Simulation summary

[r2SCAN+D3(BJ)] CsScH2P2O8 (P21/c): static dielectric constant ε_0 = 8
[PBEsol] Mg2GaBiO6 (R3): static dielectric constant ε_0 = 14
[PBEsol] K2PdHg2Cl8 (C2/m): static dielectric constant ε_0 = 10
[PBEsol] KBaP (F-43m) (remark: doubtful): static dielectric constant ε_0 = 11
[PBEsol] NaLi2Rh3Se6 (R-3) (remark: doubtful): static dielectric constant ε_0 = 23
[r2SCAN+D3(BJ)-ATM] C7H4F2Se (P21/m): static dielectric constant ε_0 = 5
[PBEsol] BeTiIrAl (F-43m) (remark: doubtful): static dielectric constant ε_0 = 50
[PBEsol] CuAlTe2 (P42/m): static dielectric constant ε_0 = 10
[PBEsol] sodium bismuth disulfide (R-3m), initial structure: P-3m1: static dielectric constant ε_0 = 39
[PBEsol] TiSiO4 (Cmmm) (remark: doubtful): static dielectric constant ε_0 = 127 [measured: Ti0.5Si0.5O2 (alloy): static permittivity = 23 (sol-gel film calcined at 600 C, 0.5 kHz to 13 MHz, approximate)]
[PBEsol] ScGaO3 (P63/mmc): static dielectric constant ε_0 = 43
[r2SCAN+D4] C18H4F4N4Se4 (P-1): static dielectric constant ε_0 = 4
[PBEsol] InGa2Al3N6 (P3m1) (remark: doubtful): static dielectric constant ε_0 = 10
[PBEsol] CaPdO3 (P63mc): static dielectric constant ε_0 = 17
[PBEsol] Na2BiSbO4 (C2) (remark: doubtful): static dielectric constant ε_0 = 17
[PBEsol] spinel Ge2SiN4, -1.5% (001) biaxial strain: static dielectric constant ε_0 = 15